Simulation summary

* monoclinic Li<sub>3</sub>H<sub>3</sub>P<sub>2</sub> (space group #6): r2SCAN+D4 (remark: doubtful) volume 14 Å³/atom
* trigonal MgZrTeO<sub>6</sub> (space group #149): TM volume 12 Å³/atom
* rhombohedral Ca<sub>3</sub>MgC<sub>4</sub>N<sub>8</sub> (space group #166): PET-OMAD-S (machine-learned potential) volume 13 Å³/atom
* rhombohedral NaOsF<sub>6</sub> (space group #148): AM05 volume 14 Å³/atom